Simulation summary

According to PBEsol, CaHg3F8 in Pm-3m has a VRH shear modulus G of 18.89 GPa, an E_VRH of 53.21 GPa, a largest normal-mode wavenumber at the simulation cell's Brillouin-zone center of 368.4 1/cm, a mixing energy relative to CaF₂ and HgF₂ in the Fm3̄m structure of 0.227 meV atom⁻¹, a ν (Hill average) of 0.409 and a polycrystalline longitudinal sound velocity of 3.952 km/s.

At the PBEsol level, MgSe in R3m, no. 160 (+3% [11̄00] uniaxial strain) shows a static dielectric constant κ of 7.4.

At the HSEsol level, Ta2PtPd in Cmmm (+0.5% biaxial strain in the (001) plane) shows a lowest optical-branch frequency at the BZ center (negative for an imaginary mode) of 58.53 1/cm.

At the r²SCAN-L level, MoFeCoPb in F-43m shows a net spin moment of 0.75 μB/atom.